Calculated properties

[SevenNet-l3i5 (machine-learned potential)] SnGeO4 (space group Cmmm), neutral Ge vacancy, 24-atom cell, from the pure elements: formation energy E_f = 11.06 eV
[PET-MAD-S 1.6 (machine-learned potential)] matlockite-type PbFBr (100), slab thickness = 6.2 Å: surface energy σ = 0.39 J m-2
[DFT (PBE)] Y2CdZrO6 (001) (space group P21/c), slab thickness = 11.5 Å: E_vac − E_VBM = 5.20 eV
[DFT-LDA] Pb3SnO4 (space group Pm): enthalpy of formation = -1.26 eV atom⁻¹
[rev-vdW-DF2] Cd5HgS3Te3 (space group P3m1), Te-site As (site 2 of 3), on 1 of 9 sublattice sites: theoretical gap between the highest occupied and lowest unoccupied levels = 0.000 eV
[DFT (PBE)] K2TaNbO6 (space group P4/mmm), neutral K vacancy, simulation box of 40 atoms (remark: doubtful: the moment doesn't fit the electron count, so bands are partly filled on this k-mesh): total magnetization of the cell = 0.629 Bohr magnetons, maximum site-projected spin moment = 0.034 Bohr magnetons
[PW91] Tl2CdGeTe4 (100) (space group I-42m), slab thickness = 12.5 Å: theoretical bandgap = 0.83 eV
[PBE+D3(BJ)] MgTe, slab cut parallel to the (10-10) plane, ca. 12 Å thick, outermost tellurium exchanged for sulfur: theoretical bandgap = 2.31 eV
[DFT (PBE)] Pt2PdNiSi4 (space group Pm): DOS within ~0.4 eV of EF = 0.292 states/eV per atom
[DFT (PBEsol)] alpha-quartz GeO2 (0001) (space group P3121), slab thickness = 9.4 Å (remark: doubtful: it includes the strain energy of another functional's geometry): surface energy σ = 1.08 J m-2
[DFT (PBEsol)] MgCdZnO3 (space group Cm): cell parameter a = 11.08 Å, lattice parameter b = 3.317 Å, lattice constant c = 4.714 Å
[r2SCAN meta-GGA] ferroelectric orthorhombic ZrO2 (010), slab thickness = 5.1 Å: conduction band minimum below the vacuum level = 3.67 eV [experiment: ZrO2 (phase not stated): electron affinity 2.5 eV]
[HSEsol] Al3GaAs4 (space group P-43m): theoretical bandgap = 1.73 eV [experiment: Ga0.25Al0.75As (alloy, F-43m): band gap 2.0 eV (300 K, indirect, Schottky barrier photoresponse)]
[GFN1-xTB (tight binding)] NbWMo2S8 (space group Pmm2), neutral S vacancy (next to 2 Mo and 1 Nb), 24-atom cell: DOS within ~0.4 eV of EF = 0.257 states/eV per atom
[DFT (PBEsol)] ordered In0.5Ga0.5S (100) (space group Pmn21), slab thickness = 3.8 Å: mean NN distance = 2.386 Å, z_max − z_min of the slab's atomic positions = 2.659 Å, min. internuclear distance = 2.287 Å
[DFT-LDA] As4P3Br3, neutral P vacancy (site 2 of 3) in a sheet, relative to the pure elements, supercell of 30 atoms (remark: doubtful: it includes the strain energy of another functional's geometry): formation energy E_f = 0.49 eV
[DFT (PBE)] Zr3CN2 (10-10) (space group P-3m1), slab thickness = 5.7 Å: mean NN distance = 2.093 Å, z_max − z_min of the slab's atomic positions = 4.252 Å, min. internuclear distance = 2.043 Å
[r2SCAN meta-GGA] MoN (10-10) (space group P63/mmc), slab thickness = 4.9 Å: DOS within ~0.2 eV of EF = 0.479 states/eV per atom
[DFT (PBEsol)] Si5CGe4 (100) (space group Imm2), slab thickness = 3.7 Å: E_vac − E_VBM = 5.07 eV
[BLYP] TiSi (100) (space group Cmmm), slab thickness = 14.5 Å: work function φ = 3.16 eV
[PBE+D3(BJ)] 2H-WS2 (space group P63/mmc), S-site Cl, doped at 1 in 16, biaxially strained by +3% in the (0001) plane: cell parameter a = 3.248 Å, lattice constant c = 12.01 Å, mean dopant-site bond length (CN = 3) = 2.541 Å, change in average atomic volume = 0.018 %
[DFT (PBEsol)] GeSe2 (space group Fdd2), Ge-site Sb (site 1 of 2), on 1 of 12 sublattice sites: cell parameter a = 12.37 Å, lattice parameter b = 23.78 Å, lattice constant c = 7.099 Å, mean dopant-site bond length (CN = 4) = 2.709 Å, change in average atomic volume = 0.570 %
[DFT (PBEsol)] GeSb2Te4, Sb-site Bi (site 1 of 2) in a sheet, on 1 of 8 sublattice sites (remark: doubtful): E_vac − E_VBM = 4.52 eV
[rev-vdW-DF2] PtPdSe2S2 (space group Pc), nanosheet, 1 ML: orientationally averaged effective hole mass (harmonic average) = 0.921 mₑ
[DFT-LDA] Sn3PbSeS3 (space group P4/mmm): enthalpy of formation = -0.47 eV atom⁻¹
[PET-MAD-S 1.6 (machine-learned potential)] ordered Ge0.25Si0.75 (space group C2/m): bulk elastic modulus = 83 GPa
[HSE06@PBE] CuPt-ordered InAlP2 (space group R3m), (11-20) surface, 6.1 Å film: theoretical smallest direct gap = 1.307 eV [experiment: Al0.5In0.5P (alloy, F-43m): smallest direct gap 2.61 eV (film, 6e+17 carriers per cm³, p-type cladding layer in laser structure, photoreflectance)]
[DFT-LDA] NbWMo (010) (space group Fmm2), slab thickness = 11.2 Å: DOS within ~0.2 eV of EF = 0.753 states/eV per atom
[r²SCAN0] In2Al3As4Sb (space group Cm): theoretical largest eigenvalue gap in the neighborhood of the Fermi level = 0.956 eV, theoretical gap between the highest occupied and lowest unoccupied levels = 0.956 eV
[DFT-LDA] GeSi2N4 (space group R3m), Ge-site Sb (4-fold site), on 1 of 4 sublattice sites: cell parameter a = 5.597 Å, lattice constant c = 13.97 Å, mean dopant-site bond length (CN = 4) = 2.006 Å, change in average atomic volume = 3.891 %
[DFT (PBE)] PbSn4SeTe4 (100) (space group I4mm), slab thickness = 6.8 Å: surface energy σ = 0.30 J m-2
[rev-vdW-DF2] MoNbSe4 (space group P-6m2), Mo-site W, on 1 of 4 sublattice sites: cell parameter a = 3.376 Å, lattice constant c = 12.90 Å, mean dopant-site bond length (CN = 6) = 2.554 Å, change in average atomic volume = 0.025 %